Ta_Se point defect in suspended monolayer 2H-WSe2
functional: r2SCAN+rVV10
remark: a lower bound, as the guest's own compounds aren't counted; not checked against measurements
formation energy when neutral (W-rich, with Ta from bcc Ta): 4.25 eV
formation energy when neutral (Se-rich, with Ta from bcc Ta): 5.06 eV

substrate-free 1L 2H-MoS2 with one Re adatom
functional: r2SCAN+rVV10
remark: the same atoms are lower as another defect; not checked against measurements
formation energy when neutral (from hcp Re): 5.85 eV

CO_S substitutional complex in monolayer 1T-SnS2 without substrate
functional: HSE06 hybrid DFT
remark: not checked against measurements
formation energy when neutral (from graphite, O2 gas and α-S): 1.00 eV

Cd_W point defect in suspended monolayer 2H-WS2
functional: HSE06 hybrid DFT
remark: not checked against measurements
formation energy when neutral (from hcp Cd and bcc W): 6.30 eV

W_Te point defect in suspended monolayer 2H-MoTe2
functional: r2SCAN+rVV10
remark: a lower bound, as the guest's own compounds aren't counted; not checked against measurements
formation energy when neutral (Mo-rich, with W from bcc W): 4.50 eV
formation energy when neutral (Te-rich, with W from bcc W): 4.83 eV